Calculated properties

According to GFN1-xTB (tight binding), SiGe (P$\bar{6}$m2, No. 187) (-2% [11$\bar{2}$0] uniaxial strain) has a volume of 22.9 Å³/atom.
According to PBE, HfZr2CN2 (I4mm) (+0.8% biaxial strain in the (001) plane) has a density of states within about 0.2 eV of the Fermi level of 0.272 states/eV per atom, an energy relative to the unstrained cell of 2.748 meV/atom and a mean in-plane stress, positive in tension of 4.412 GPa.
At the PBE level, In$_{2}$GaAlO$_{6}$ (P$\bar{6}$m2, No. 187) ((11$\bar{2}$0)-plane biaxial strain: -1.5%) (remark: doubtful) shows a hole mass (harmonic mean over directions) of 1.814 m_e.
According to PBEsol, PbHgTe$_{2}$ (R$\bar{3}$m, No. 166) (under 1 GPa pressure) has a volume of 29.5 Å³/atom.
At the PBEsol level, AuInSe$_{2}$ (P3m1, No. 156) shows a density of states within about 0.2 eV of the Fermi level of 0.188 states/eV per atom.
At the MACE-MPA-0+D3(BJ) (machine-learned potential) level, half-Heusler ZrPtSn shows a longitudinal speed of sound in a polycrystal of 4.599 km/s, a transverse speed of sound in a polycrystal of 2.297 km/s and an elastic Debye temperature of 276.8 K.
At the PBEsol level, a 2D form of ZrTiSe$_{3}$Te shows a lattice constant a of 3.615 Å, a lattice constant b of 6.352 Å, a mean distance to the nearest neighbour of 2.605 Å and a height between the outermost atoms of 3.469 Å.
At the PBEsol level, Ga$_{3}$P$_{2}$Sb (P3m1, No. 156) shows an elastic Debye temperature of 342.0 K.
At the GFN1-xTB (tight binding) level, HfSi$_{4}$C$_{5}$ (Cm, No. 8) shows a calculated smallest direct gap of 1.326 eV.
According to PBEsol0, SbPbPO6 (P312) (on the lattice of SbPbAsO6) has a calculated smallest direct gap of 4.282 eV.
At the CHGNet 0.3.0 (machine-learned potential) level, hafnium germanate (I$\bar{4}$m2, No. 119) shows a shear modulus (Hill average) of 30.51 GPa, a Young's modulus (Hill average) of 86.75 GPa, an elastic constant C11 of 255.5 GPa, an elastic constant C12 of 141.4 GPa, an elastic constant C13 of 150.0 GPa and an elastic constant C33 of 268.9 GPa.
At the PET-MAD-S 1.6+D3(BJ) (machine-learned potential) level, Li2CuSb (F-43m) (remark: without LO-TO splitting) shows a highest zone-center phonon of 368 cm-1.